Simulation summary

1. magnesium germanium nitride [R3m], neutral native N interstitial, relative to the pure elements, supercell of 28 atoms: LAK (remark: doubtful: it includes the strain energy of another functional's geometry) formation energy 3.24 eV
2. FeCo3Si4 [R3]: GGA-PBEsol volume 10.6 Å³ per atom
3. AuInTe2 [P3m1], (11-20) surface, 6.8 Å film: LDA (remark: doubtful: it includes the strain energy of another functional's geometry) surface energy 0.29 J/m²
4. niobium disulphide [P63/mmc], 2D form, 3L: r²SCAN density of states within about 0.2 eV of the Fermi level 0.821 states/eV per atom